{"formula": "reaction MoO2Br2* → MoOBr2* + O* on Si-terminated tetragonal MoSi2(112) precovered with 4.0 N(CH3)2 per nm²", "case": "1.24 nm² cell", "xc": "harmonic transition-state theory on optB88-vdW//rev-vdW-DF2", "remark": "the same calculation in rev-vdW-DF2 missed its lab check on clean surfaces' barriers; the surface itself rearranges; any barrier to entering the layer is left out; may be too fast, as any rise to the separated fragments isn't counted", "log10 of the reactive sticking coefficient at 300 °C, neglecting site blocking by the layer": 0.0}
{"formula": "4H-carborundum", "case": "nearest-neighbor Cl_C–N_C pair, 4H polytype, charge +1, spin 1/2, on the hexagonal site of C and the hexagonal site of C, about C1 symmetry, nucleus: C with 4 Si at 1.87 to 1.90 Å, 4.41 Å from the atom with the most spin", "xc": "DD-PBE0 on HSE06 geometries", "¹³C isotropic hyperfine parameter a_iso [MHz]": 23.3, "axial component b of the carbon-13 hyperfine tensor (A∥ = a + 2b) [MHz]": 1.39, "integrated spin magnetization in the atom's Voronoi volume [electrons]": 0.015}
{"formula": "Cl at the coincidence interface of Ru(0001) with N-terminated WC-type TaN(0001)", "case": "substituting on the most compressed Ru site, one solute atom per 1.01 nm², matched at 16:13 surface cells, rotated by 13.9°, TaN strained by 2.2% and 2.2%", "xc": "r2SCAN", "remark": "not checked against measurements; an idealized interface, with no sites tried inside the TaN", "solute binding energy relative to a substitutional site in bulk Ru, negative if bound [eV]": -1.93}
{"formula": "an O vacancy with added 2 F near the interface of orthorhombic HfO2(100) on amorphous SiO2", "case": "0.3 Å into the orthorhombic HfO2 from interface 1", "xc": "r2SCAN", "remark": "one site in one model; not checked against measurements", "binding energy of 2 F relative to free atoms (positive = bound), in charge state +2 before and after [eV]": 6.27, "binding energy of 2 F relative to free atoms (positive = bound), in charge state 0 before and after [eV]": 10.94, "binding energy (positive if bound) relative to 2 free F atoms (Fermi level at the VBM of orthorhombic HfO2) [eV]": 6.27, "binding energy (positive if bound) relative to 2 free F atoms (Fermi level at mid-gap of orthorhombic HfO2) [eV]": 9.94, "binding energy (positive if bound) relative to 2 free F atoms (Fermi level at the CBM of orthorhombic HfO2) [eV]": 9.69}